DFT results

According to DFT-PBEsol, HfZr$_{2}$Nb$_{2}$N$_{5}$ (space group No. 160) has a density of states within about 0.2 eV of the Fermi level of 0.363 states/eV per atom.
At the PBE+D3(BJ) level, WNbS$_{2}$Se$_{2}$ (space group No. 156) shows a density of states within about 0.2 eV of the Fermi level of 0.465 states/eV per atom.
At the LAK level, Hf$_{2}$Zr$_{3}$Al (space group No. 155) shows a density of states within about 0.2 eV of the Fermi level of 0.677 states/eV per atom.
At the DFT (LDA) level, zinc silicon diphosphide (space group No. 123) shows a density of states within about 0.2 eV of the Fermi level of 0.396 states/eV per atom.
According to DFT-PBEsol, rocksalt titanium(III) nitride (+0.5% [111] uniaxial strain) has a density of states within about 0.2 eV of the Fermi level of 0.402 states/eV per atom, a mean Fermi velocity of 7.354 10⁵ m/s, an energy relative to the unstrained cell of 0.313 meV/atom and a uniaxial stress, positive in tension of 2.083 GPa.
According to vdW-DF-cx, LaB2C2 (space group P4/mbm) (+0.5% uniaxial strain along [110]) has a density of states within about 0.2 eV of the Fermi level of 0.198 states/eV per atom.
According to DFT (LDA), MnFe$_{2}$ (space group No. 164) has a density of states within about 0.2 eV of the Fermi level of 1.454 states/eV per atom, a mean Fermi velocity of 2.525 10⁵ m/s, a spin polarisation near the Fermi level of 43.05 % and a largest spin moment on one atom of 1.963 μB.
At the DFT-PBEsol level, LiLaBi2 (space group P4/nmm) (+0.75% uniaxial strain along [110]) (remark: doubtful) shows a density of states within about 0.2 eV of the Fermi level of 0.316 states/eV per atom and an energy relative to the unstrained cell of 0.136 meV/atom.
At the TPSS level, TaHf$_{4}$C$_{2}$N$_{3}$ (space group No. 166) (+1.6% biaxial strain parallel to (0001)) shows a density of states within about 0.2 eV of the Fermi level of 0.283 states/eV per atom.
At the vdW-DF-C09 level, BaSnNb$_{2}$O$_{6}$ (space group No. 123) (at the lattice parameters of PbSnNb$_{2}$O$_{6}$) shows a density of states within about 0.2 eV of the Fermi level of 0.298 states/eV per atom.
According to DFT-PBEsol, PdAu (space group No. 166) has a density of states within about 0.2 eV of the Fermi level of 0.653 states/eV per atom and a mean Fermi velocity of 5.141 10⁵ m/s.
At the revPBE level, NaTiAs (space group No. 129) shows a density of states within about 0.2 eV of the Fermi level of 0.900 states/eV per atom.
According to DFT-PBEsol, a 2D sheet of CuZnPCl (at the lattice parameters of MnZnPCl) has a density of states within about 0.2 eV of the Fermi level of 0.914 states/eV per atom, a spin polarisation near the Fermi level of -59.96 % and a largest spin moment on one atom of 0.226 μB.
According to PBE+U, WTiO$_{4}$ (space group No. 187) (remark: doubtful) has a density of states within about 0.2 eV of the Fermi level of 0.134 states/eV per atom.
At the DFT-PBE level, CuZr (space group No. 221) (-1.6% [110] uniaxial strain) shows a density of states within about 0.2 eV of the Fermi level of 1.396 states/eV per atom, a mean Fermi velocity of 2.916 10⁵ m/s, an energy relative to the unstrained cell of 3.193 meV/atom and a uniaxial stress, positive in tension of -1.041 GPa.
According to DFT (LDA), tetragonal AlCl₂Pd₃Ti₂ (space group I4̄m2) has a density of states within about 0.2 eV of the Fermi level of 0.657 states/eV per atom.
According to DFT-PBEsol, simple cubic germanium has a density of states within about 0.2 eV of the Fermi level of 0.459 states/eV per atom.
According to MS2, BaPd$_{2}$Bi$_{2}$ (space group No. 123) has a density of states within about 0.2 eV of the Fermi level of 0.454 states/eV per atom.
At the DFT (LDA) level, Zr$_{6}$CN$_{3}$ (space group No. 146) (+1.5% [0001] uniaxial strain) shows a density of states within about 0.2 eV of the Fermi level of 0.596 states/eV per atom, an energy relative to the unstrained cell of 3.032 meV/atom and a uniaxial stress, positive in tension of 4.610 GPa.
At the DFT (LDA) level, rocksalt tantalum(IV) carbide (+0.75% biaxial strain parallel to (110)) shows a density of states within about 0.2 eV of the Fermi level of 0.317 states/eV per atom and a mean Fermi velocity of 9.409 10⁵ m/s.
According to DFT (r2SCAN), RuNbO4 (space group Cmmm) has a density of states within about 0.2 eV of the Fermi level of 0.376 states/eV per atom, a spin polarisation near the Fermi level of -68.85 % and a largest spin moment on one atom of 1.015 μB.
According to DFT-PBE, HfMo2Cr (space group P2/m) has a density of states within about 0.2 eV of the Fermi level of 0.852 states/eV per atom and a mean Fermi velocity of 4.402 10⁵ m/s.
At the DFT (LDA) level, B2 cobalt monoaluminide (at a pressure of 10 GPa) shows a density of states within about 0.2 eV of the Fermi level of 0.369 states/eV per atom and a mean Fermi velocity of 3.544 10⁵ m/s.
According to DFT-PBE, TiW (space group No. 65) (-1% biaxial strain parallel to (001)) has a density of states within about 0.2 eV of the Fermi level of 1.373 states/eV per atom and a mean Fermi velocity of 4.161 10⁵ m/s.